## orthorhombic LiBi3O4Br2 (No. 38)
r²SCAN results
calculated smallest same-k valence-to-conduction gap with SOC: 2.84 eV

## cubic HfZrTa4 (No. 216)
r²SCAN results
calculated band gap: 0.00 eV

## tetragonal Cr2FeZnN (No. 123)
r²SCAN results
plasma frequency ωp: 2.64 eV
rms band velocity at the Fermi level: 2.51 ×10⁵ m/s
ρλ: 18.6 ×10⁻¹⁶ Ω m²
lowest Drude plasma frequency: 0.66 eV
largest intraband plasma frequency: 3.20 eV
product of resistivity and electron mean free path along the most favourable axis: 12.7 ×10⁻¹⁶ Ω m²

## tetragonal Zn4MnSe5 (No. 82)
r²SCAN+rVV10 results
Pugh's ratio B/G: 2.56
vl: 4.38 km/s
transverse acoustic velocity: 2.22 km/s
average speed of sound: 2.49 km/s
Debye temperature θD: 261 K
κph,min: 0.61 W/mK

## trigonal RbCaPuBr6 (No. 163)
r²SCAN+rVV10 results
enthalpy of formation: -2.06 eV/atom

## Pt12AlSn3 (P4/mmm)
r²SCAN results
5p-projected electron count per Sn site in the occupied bands: 2.5
normalized first moment of the occupied Sn 5p projected density of states about EF: -5.44 eV

## rhombohedral K5CuP2 (No. 166)
r²SCAN+rVV10 results
me*: 0.29 mₑ

## orthorhombic copper(II) tantalate (No. 71)
r²SCAN results
Pugh's ratio B/G: 1.80
vl: 6.60 km/s
transverse acoustic velocity: 3.73 km/s
average speed of sound: 4.15 km/s
Debye temperature θD: 542 K
κph,min: 1.5 W/mK

## tetragonal Ti3Co2Zn (No. 123)
r²SCAN results
color coordinate L*: 74
redness (a*): 2
CIE 1976 b* coordinate: -3
colour coordinate C* (CIELAB): 4

## Ba2AlCr2F11 (P32)
r²SCAN+U results
average QTAIM charge of Ba: 1.77 e
average QTAIM charge of Al: 2.63 e
average QTAIM charge of Cr: 1.58 e
average QTAIM charge of F: -0.85 e

## BiMgNi2O6 (R3)
HSE results
calculated spin-resolved band gap (one channel): 2.78 eV

## orthorhombic Ba4NiGa3 (No. 25)
r²SCAN results
average QTAIM charge of Ba: 1.02 e
average QTAIM charge of Ni: -1.07 e
average QTAIM charge of Ga: -1.00 e

## tetragonal BaPdCuGe2 (No. 119)
r²SCAN results
ħω_p (intraband, unscreened): 4.83 eV
lowest bare plasma energy over all polarisations: 4.49 eV
energy of the lowest plasmon mode: 12.20 eV
plasmonic quality factor −ε1/ε2 at 633 nm: 0.32
solar-weighted absorptance of an optically thick sample: 44 %
T_lum (film thickness 10 nm): 33 %

## monoclinic MgAu8Ge2 (No. 12)
r²SCAN results
ε2 at 0.5 eV excluding the intraband (Drude) term: 123
ε2 at 0.75 eV excluding the intraband (Drude) term: 88
ε2 at 1 eV excluding the intraband (Drude) term: 66
ε2 at 1.25 eV excluding the intraband (Drude) term: 46
ε2 at 1.5 eV excluding the intraband (Drude) term: 33
ε2 at 2 eV excluding the intraband (Drude) term: 18

## tetragonal SrMg9Ga2 (No. 141)
r²SCAN results
4s-projected electron count per Ga site in the occupied bands: 1.7
normalized first moment of the occupied Ga 4s projected density of states about EF: -6.46 eV
4p-projected electron count per Ga site in the occupied bands: 3.8
normalized first moment of the occupied Ga 4p projected density of states about EF: -2.56 eV

## monoclinic Zn2Sn2SbAs3 (No. 5)
r²SCAN+rVV10 results
occupied Sb 5s band centre relative to the VBM: -9.38 eV
5p-projected electron count per Sb site in the occupied bands: 3.8
occupied Sb 5p band centre relative to the VBM: -2.64 eV
4s-projected electron count per As site in the occupied bands: 1.7
occupied As 4s band centre relative to the VBM: -11.13 eV
4p-projected electron count per As site in the occupied bands: 4.0

## tetragonal La5ZnAl4 (No. 123)
r²SCAN results
3p-projected electron count per Al site in the occupied bands: 1.9
normalized first moment of the occupied Al 3p projected density of states about EF: -1.40 eV

## orthorhombic Zr2RhIr (No. 63)
r²SCAN results
reflectance dip wavelength: 390 nm
R at the reflectance dip: 45 %

## BaSr2Al2Sb4 (C2/m)
r²SCAN+rVV10 results
ρλ along the worst axis: 909 ×10⁻¹⁶ Ω m²

## monoclinic Cu3Cr4Ti2Se12 (No. 15)
r²SCAN results
4p-projected electron count per Se site in the occupied bands: 4.6
normalized first moment of the occupied Se 4p projected density of states about EF: -3.16 eV

## tetragonal HfPd5Ag2 (No. 139)
r²SCAN results
ε2 at 3 eV excluding the intraband (Drude) term: 14
ε2 at 5 eV excluding the intraband (Drude) term: 7.6

## tetragonal Nb3S (No. 121)
r²SCAN results
enthalpy of formation: -0.57 eV/atom

## monoclinic Cu2AgZn2 (No. 12)
r²SCAN results
density of electronic states at εF: 0.24 per eV per atom

## monoclinic Ba5BiAt5 (No. 12)
r²SCAN+rVV10 results
enthalpy of formation: -1.52 eV/atom

## orthorhombic Ti4GeC2 (No. 63)
r²SCAN results
3d-projected electron count per Ti site in the occupied bands: 2.8
normalized first moment of the occupied Ti 3d projected density of states about EF: -2.31 eV
4s-projected electron count per Ge site in the occupied bands: 1.4
normalized first moment of the occupied Ge 4s projected density of states about EF: -9.18 eV
4p-projected electron count per Ge site in the occupied bands: 3.2
normalized first moment of the occupied Ge 4p projected density of states about EF: -3.04 eV

## Hg4InBr (P-1)
r²SCAN results
average QTAIM charge of Hg: -0.02 e
average QTAIM charge of In: 0.68 e
average QTAIM charge of Br: -0.62 e

## tetragonal V3MnFe2 (No. 123)
r²SCAN results
remark: metallic, and in good metals electrons carry most of the heat
Pugh's ratio B/G: 1.19
vl: 6.01 km/s
transverse acoustic velocity: 3.78 km/s
average speed of sound: 4.17 km/s
Debye temperature θD: 526 K
κph,min: 1.4 W/mK

## trigonal Sr3Fe2GaO9 (No. 164)
r²SCAN+U results
hyperbolic bandwidth: 0.00 eV
mean imaginary part of the interband dielectric function from 800 to 2500 nm: 12

## Ce2P3N7 (C2/c)
r²SCAN results
m*_DOS (electrons): 11 mₑ
Nc at 300 K: 8.9e+20 cm^-3
energy difference from the first conduction band to the next with the same spin: 0.00 eV
exchange splitting between the conduction band minima of the two spin channels: 0.39 eV
hole effective mass mh*: 17 mₑ
effective hole mass for density of states calculations: 7.5 mₑ

## orthorhombic zirconium monosilicide (No. 62)
r²SCAN results
C44: 85.3 GPa
C55: 96.0 GPa
C66: 141 GPa

## hexagonal Al5C3N (No. 194)
r²SCAN shifted to the HSE06 gap results
long-wavelength refractive index: 2.49
electronic dielectric constant: 6.18
n(589 nm): 2.59
optical birefringence (λ → ∞): 0.145
birefringence (λ = 589 nm): 0.170
photon energy hν at the 1 per micron onset of direct absorption: 3.82 eV

## rhombohedral In4HfTe4 (No. 148)
r²SCAN+rVV10 results
mean atomic volume: 31.1 Å³/atom